Calculated properties

Task: estimate the ωB97X-D3(BJ) result for gaseous WCl5(OiPr)⁻ (doublet, anion of: pentachloro(isopropoxo)tungsten).
Answer: maximum bond angle θ(Cl-W-O) 171 degrees

Q: What does ωB97X-D3(BJ) give for gaseous WCl5(OH2)⁻ (triplet, anion of: aquapentachlorotungsten)?
A: The maximum bond angle θ(Cl-W-O) is 172 degrees.